Simulation summary

V_O + 2H near the interface of a-Al$_{2}$O$_{3}$ on bixbyite In$_{2}$O$_{3}$(001), 2.4 Å inside the bixbyite In$_{2}$O$_{3}$ layer, measured from interface 1 by HSE06 (remark: one site in one model; a metastable level; the passivant doesn't stay bonded at the defect; its depth differs with its charge; this method missed its lab check) -> E(+3/+2) − E$_{V}$ in bixbyite In$_{2}$O$_{3}$ 1.60 eV